1. tetragonal CaCu6Ge2(100) surface [#123]: the study of adsorption in HSE06 (starting from r²SCAN's structures) HSE06 adsorption energy of COOH -1.89 eV, HSE06 adsorption energy of HCOO -3.07 eV, COOH adsorption energy minus HCOO adsorption energy with the HSE06 hybrid functional 1.179 eV
2. rhombohedral Cu3Si2(01-15) surface [#166]: the study of adsorption in HSE06 (starting from r²SCAN's structures) HSE06 adsorption energy of COOH -0.61 eV, COOH adsorption energy minus HCOO adsorption energy with the HSE06 hybrid functional 0.961 eV, HSE06 adsorption energy of HCOO -1.58 eV